Calculated properties

compound & case & theory & remark & result \\
\hline
gas-phase reaction MoH2Cp2 + Si(OOH)(OSiH3)3 → MoH(OOSi(OSiH3)3)Cp2 + H2 & second reactant: a molecular model of a hydroperoxide; surface modeled: silica & ωB97M-V//ωB97X-D3(BJ) & not checked against measurements & reaction enthalpy ΔH$_r$ (298 K) -42.3 kJ mol⁻¹; molar Gibbs energy change on reaction at 100 °C and a pressure of 1 bar -6.4 kJ mol⁻¹; molar Gibbs energy change on reaction at 200 °C and a pressure of 1 bar 3.5 kJ mol⁻¹; molar Gibbs energy change on reaction at 300 °C and a pressure of 1 bar 13.1 kJ mol⁻¹; molar Gibbs energy change on reaction at 400 °C and a pressure of 1 bar 22.6 kJ mol⁻¹ \\
gas-phase reaction Rh(Me-amd)(CO) + CH$_3$CH$_2$I → Rh(Me-amd)(C$_2$H$_5$)I(CO) & Me-amd: N,N'-dimethylacetamidinate & PBE0-D3(BJ)//ωB97X-D3(BJ) & the same calculation in ωB97M-V missed its lab check on transition metals' reaction enthalpies & reaction enthalpy ΔH$_r$ (298 K) -179.7 kJ mol⁻¹ \\
protonolysis reaction TaH$_2$F$_3$(g) + H$_2$(g) → TaH$_3$F$_2$(g) + HF(g) & - & r2SCAN-D4//ωB97X-D3(BJ) & the same calculation in ωB97M-V missed its lab check on transition metals' reaction enthalpies & reaction enthalpy ΔH$_r$ (298 K) 175.8 kJ mol⁻¹ \\
homogeneous gas-phase silylation step ScCl$_3$ + Si$_2$Cl$_6$ → Sc(SiCl$_3$)Cl$_2$ + SiCl$_4$ & - & r2SCAN-D4//ωB97X-D3(BJ) & not checked against measurements; an atom bridges the metal and another atom in the product & reaction enthalpy ΔH$_r$ (298 K) 59.6 kJ mol⁻¹ \\
protonolysis reaction GeH$_4$(g) + HBr(g) → GeH$_3$Br(g) + H$_2$(g) & - & r2SCAN-D4//ωB97X-D3(BJ) & - & reaction enthalpy ΔH$_r$ (298 K) -64.5 kJ mol⁻¹ \\
MoF$_5$ + TiCl$_4$ → MoClF$_4$ + TiCl$_3$F (gas-phase ligand exchange) & - & r2SCAN-D4//ωB97X-D3(BJ) & not checked against measurements & reaction enthalpy ΔH$_r$ (298 K) -28.1 kJ mol⁻¹ \\
vapor-phase conversion of Ga(CH$_3$)$_3$ to Ga((CH$_3$)$_3$CNH)(CH$_3$)$_2$ by protonolysis with (CH$_3$)$_3$CNH$_2$ (byproduct CH$_4$) & - & CCSD(T)//ωB97X-D3(BJ) & - & reaction enthalpy ΔH$_r$ (298 K) -71.6 kJ mol⁻¹ \\
the gas-phase ligand exchange ZrF4 + GeH4 → ZrHF3 + GeH3F & - & PW6B95-D3(BJ)//ωB97X-D3(BJ) & not checked against measurements & reaction enthalpy ΔH$_r$ (298 K) 165.2 kJ mol⁻¹ \\
gas-phase addition of NH$_3$ to CrO$_2$Cl$_2$ to form CrO(NH$_2$)(OH)Cl$_2$ & - & PBE0-D3(BJ)//ωB97X-D3(BJ) & not checked against measurements; spin-contaminated; hybrids probably favor this open-shell state too much & reaction enthalpy ΔH$_r$ (298 K) 21.7 kJ mol⁻¹ \\
the gas-phase reaction Hf(MeCp)2(CH3)2 + cyclo[NHSiH2NHSiH2] → Hf(NHSiH2NHSiH2(cyclo[C(CH3)CHCHCHCH]))(MeCp)(CH3)2 & second reactant: a molecular model of a silazane ring of two Si; surface modeled: silicon nitride & ωB97M-V//ωB97X-D3(BJ) & not checked against measurements; the new group bends back onto the metal, which a surface may not allow; a structure keeps a stray imaginary mode & reaction enthalpy ΔH$_r$ (298 K) 15.5 kJ mol⁻¹; molar Gibbs energy change on reaction at 100 °C and a pressure of 1 bar 77.3 kJ mol⁻¹; molar Gibbs energy change on reaction at 200 °C and a pressure of 1 bar 95.6 kJ mol⁻¹; molar Gibbs energy change on reaction at 300 °C and a pressure of 1 bar 114.0 kJ mol⁻¹; molar Gibbs energy change on reaction at 400 °C and a pressure of 1 bar 132.5 kJ mol⁻¹ \\
gas-phase abstraction Hf(N(CH3)2)3Cp + H → Hf(CH3NCH2)(N(CH3)2)2Cp + H2 & - & PBE0-D3(BJ)//ωB97X-D3(BJ) & the same calculation in ωB97M-V missed its lab check on transition metals' reaction enthalpies & reaction enthalpy ΔH$_r$ (298 K) -59.3 kJ mol⁻¹ \\
gas-phase abstraction reaction between V(N(CH$_3$)$_2$)4 and hydrogen atoms producing V(CH$_3$NCH$_2$)(N(CH$_3$)$_2$)3 plus H$_2$ & - & PW6B95-D3(BJ)//ωB97X-D3(BJ) & the same calculation in ωB97M-V missed its lab check on transition metals' reaction enthalpies; a ground state's spin is unsure & reaction enthalpy ΔH$_r$ (298 K) -99.2 kJ mol⁻¹ \\
the gas-phase protolysis Ru(CH2CHCH2)2(cod) + HI → Ru(CH2CHCH2)(cod)I + CH3CHCH2 & cod: 1,5-cyclooctadiene & PBE0-D3(BJ)//ωB97X-D3(BJ) & the same calculation in ωB97M-V missed its lab check on transition metals' reaction enthalpies & reaction enthalpy ΔH$_r$ (298 K) -40.8 kJ mol⁻¹ \\
the gas-phase protolysis SiH2I2 + CH3CH2OH → SiH2IOCH2CH3 + HI & - & PBE0-D3(BJ)//ωB97X-D3(BJ) & - & reaction enthalpy ΔH$_r$ (298 K) -19.3 kJ mol⁻¹ \\
the gas-phase protolysis Rh(NH2)2F4 + NH3 → Rh(NH2)3F3 + HF & - & r2SCAN-D4//ωB97X-D3(BJ) & the same calculation in ωB97M-V missed its lab check on transition metals' reaction enthalpies; spin-contaminated & reaction enthalpy ΔH$_r$ (298 K) -4.0 kJ mol⁻¹ \\
the gas-phase ligand exchange TaCl5 + GeH4 → TaHCl4 + GeH3Cl & - & PW6B95-D3(BJ)//ωB97X-D3(BJ) & not checked against measurements & reaction enthalpy ΔH$_r$ (298 K) 57.1 kJ mol⁻¹ \\
TiH$_2$Br$_2$ + BH$_3$ → TiH$_3$Br + BH$_2$Br (gas-phase ligand exchange) & - & CCSD(T)//ωB97X-D3(BJ) & not checked against measurements & reaction enthalpy ΔH$_r$ (298 K) 128.4 kJ mol⁻¹ \\
protonolysis reaction Nb(CH$_3$O)$_5$(g) + HCOOH(g) → Nb(CH$_3$O)$_4$(HCOO)(g) + CH$_3$OH(g) & - & ωB97M-V//ωB97X-D3(BJ) & this method missed its lab check on transition metals' reaction enthalpies & reaction enthalpy ΔH$_r$ (298 K) -46.7 kJ mol⁻¹; molar Gibbs energy change on reaction at 100 °C and a pressure of 1 bar -40.4 kJ mol⁻¹; molar Gibbs energy change on reaction at 200 °C and a pressure of 1 bar -39.0 kJ mol⁻¹; molar Gibbs energy change on reaction at 300 °C and a pressure of 1 bar -37.7 kJ mol⁻¹; molar Gibbs energy change on reaction at 400 °C and a pressure of 1 bar -36.4 kJ mol⁻¹ \\
gas-phase abstraction Ir(acac)3 + H → Ir(CH3C(O)CHC(CH2)O)(acac)2 + H2 & acac: acetylacetonate & PBE0-D3(BJ)//ωB97X-D3(BJ) & the same calculation in ωB97M-V missed its lab check on transition metals' reaction enthalpies & reaction enthalpy ΔH$_r$ (298 K) -37.7 kJ mol⁻¹ \\
the gas-phase protolysis Sc(Me-amd)3 + H2O2 → Sc(Me-amd)2(OOH) + HMe-amd & HMe-amd: N,N'-dimethylacetamidine, Me-amd: N,N'-dimethylacetamidinate & r2SCAN-D4//ωB97X-D3(BJ) & the same calculation in ωB97M-V missed its lab check on transition metals' reaction enthalpies & reaction enthalpy ΔH$_r$ (298 K) -22.1 kJ mol⁻¹ \\
protolytic ligand exchange Nb(N(CH$_3$)$_2$)5 + N$_2$H$_4$ → Nb(N(CH$_3$)$_2$)4(NH$_2$NH) + HN(CH$_3$)$_2$ in the gas phase & - & r2SCAN-D4//ωB97X-D3(BJ) & the same calculation in ωB97M-V missed its lab check on transition metals' reaction enthalpies & reaction enthalpy ΔH$_r$ (298 K) -22.8 kJ mol⁻¹ \\
gas-phase abstraction Si(CH3)3(N(CH3)2) + O → Si(CH2)(CH3)2(N(CH3)2) + OH & - & r2SCAN-D4//ωB97X-D3(BJ) & - & reaction enthalpy ΔH$_r$ (298 K) -31.6 kJ mol⁻¹ \\
the gas-phase ligand exchange Rh(acac)(cod) + SiH(CH3)3 → RhH(cod) + Si(CH3)3(OC(CH3)(CHC(CH3)(O))) & acac: acetylacetonate, cod: 1,5-cyclooctadiene & r2SCAN-D4//ωB97X-D3(BJ) & not checked against measurements & reaction enthalpy ΔH$_r$ (298 K) 140.3 kJ mol⁻¹ \\
the gas-phase protolysis Ga(C2H5)2(OH) + H2O → Ga(C2H5)(OH)2 + C2H6 & - & PW6B95-D3(BJ)//ωB97X-D3(BJ) & - & reaction enthalpy ΔH$_r$ (298 K) -85.1 kJ mol⁻¹ \\